{"formula": "CoNiAgIr", "sg": "Pmm2", "case": "uniaxially strained by +0.5% along [010]", "xc": "hybrid DFT (HSE06)", "N(E) within ~0.2 eV of E_F [states/eV per atom]": 0.334, "spin polarization around the Fermi energy [%]": -17.04, "largest single-site spin moment (m_max) [μ_B]": 2.352, "elastic strain energy [meV per atom]": 0.254, "applied uniaxial stress (σ > 0 for tension) [GPa]": 1.232}
{"formula": "Nb3Ti2Mo", "sg": "Amm2", "xc": "DFT-PBEsol", "N(E) within ~0.2 eV of E_F [states/eV per atom]": 1.606, "Hill-averaged shear modulus G_H [GPa]": 29.98, "Young's modulus (Voigt–Reuss–Hill average) [GPa]": 84.84, "orientationally averaged unscreened plasma frequency [eV]": 5.268, "directionally averaged resistivity–mean free path product [10⁻¹⁶ Ω m²]": 6.163, "Poisson's ratio (Hill)": 0.415}
{"formula": "BaZn", "sg": "P4/mmm", "case": "same cell size and shape as BaMg", "xc": "DFT-PBEsol", "N(E) within ~0.2 eV of E_F [states/eV per atom]": 0.836, "average v_F [10⁵ m/s]": 5.505, "orientationally averaged unscreened plasma frequency [eV]": 4.293, "intraband plasma frequency ω_p (E ∥ ab) [eV]": 4.300, "ω_p ∥ c [eV]": 4.281, "directionally averaged resistivity–mean free path product [10⁻¹⁶ Ω m²]": 16.39}
{"formula": "Y₂Co₂RhSi", "sg": "C2/m", "xc": "vdW-DF-cx", "N(E) within ~0.2 eV of E_F [states/eV per atom]": 0.801}
{"formula": "Ga₂NSb", "sg": "Pmc2₁", "case": "uniaxially strained by +2.4% along [100]", "xc": "DFT-PBEsol", "N(E) within ~0.2 eV of E_F [states/eV per atom]": 0.199, "elastic strain energy [meV per atom]": 2.441, "applied uniaxial stress (σ > 0 for tension) [GPa]": 1.829}
{"formula": "Ti₂Cu", "sg": "P2₁/m", "xc": "r2SCAN+SOC", "N(E) within ~0.2 eV of E_F [states/eV per atom]": 1.070}
{"formula": "CoNi₄Al₅", "sg": "P4/mmm", "xc": "DFT (r2SCAN)", "N(E) within ~0.2 eV of E_F [states/eV per atom]": 0.427}
{"formula": "LiNi₂P₂", "sg": "I4/mmm", "case": "(001)-plane biaxial strain: +3%", "xc": "hybrid DFT (HSE06)", "N(E) within ~0.2 eV of E_F [states/eV per atom]": 0.353, "elastic strain energy [meV per atom]": 13.43, "mean in-plane stress σ_∥ (positive = tensile) [GPa]": 5.411}